crystal, symmetry, method, remark, top zone-centre optical mode [1/cm]
cubic C₇Sn, P4̄3m, PET-OMAD-S (machine-learned potential), without LO-TO splitting, 1132
trigonal As₂HgO₆, P3̄1m, revPBE, without LO-TO splitting, 667
monoclinic AlGaLu₂O₆, Cm, MACE-MPA-0 (machine-learned potential), without LO-TO splitting, 728
CuPt-ordered AsIn₂Sb, R3m, DFT (LDA), without LO-TO splitting, 211